First-principles data

Bi3SbO7 [P-1], W on Sb's site, site 1a at 0 0 0, in the growth that favours it most by r²SCAN with HSE06 band edges → defect formation enthalpy with the Fermi energy at midgap -0.14 eV
SrPdPt₂Ga₂ [P3̄m1] by r2SCAN meta-GGA → abs(C_Q) for Pd 5.60 MHz, maximum palladium nuclear quadrupole resonance (NQR) frequency 1.68 MHz, main component V_zz of the EFG tensor at Pt 14.7 ×10²¹ V/m², electric field gradient asymmetry η at the platinum nucleus 0.00
PbFI/HfSe₂ van der Waals heterostructure by r²SCAN+rVV10 → interface dipole (ID) -0.079 eV
Ba₂NpSe₂S₂ [I4/mmm] by r²SCAN+rVV10 → hull distance 22 meV atom⁻¹